Calculated properties

Calculations on the barium strontium silicide BaSrSi in Pnma, no. 62 with r²SCAN yield a mean force-constant self-term for Ba of 58 N/m, a mean force-constant self-term for Sr of 42 N/m and a mean force-constant self-term for Si of 56 N/m. Calculations on paracelsian-type Ga2SrSi2O8 (at 300 K) with r²SCAN yield a cubic-to-harmonic force ratio in percent at classical thermal displacements of 14, a four-phonon scattering as a percentage of all scattering of heat-carrying phonons of 11 and a percentage of κ_lat carried by phonon coherences of 11. Calculations on MnP-type PdGe with r²SCAN yield a Δa/a (%) per 1% ΔV/V of 0.29, a Δb/b (%) per 1% ΔV/V of 0.42 and a % change in c per 1% change in cell volume of 0.29. Calculations on anti-bixbyite Mg3P2 with r²SCAN yield a maximum polar-mode LO frequency ω_LO of 412 1/cm.